ordered PbSnSe$_{0.5}$S$_{1.5}$ (Cmmm, orthorhombic), uniaxially strained by -0.5% along [001] / r2SCAN+rVV10+SOC / mean atomic volume 25.7 Å^3/atom
Ag2ZnSiTe4 (I-4) / r2SCAN / mean atomic volume 29.8 Å^3/atom
Pt5Ru (Cmmm) / PBEsol+DMFT / maximum PM-phase persistent d-shell moment 0.464 μB / largest unscreened (instantaneous) d-shell local moment 1.661 μB / mass enhancement m*/m 1.124
CoPtTi$_2$Si$_4$ (Pm, monoclinic), cell parameters taken from CoPtNi$_2$Si$_4$ / r2SCAN / mean nearest-neighbor separation 2.321 Å / average Ti-site bond length (10 nearest neighbors) 2.565 Å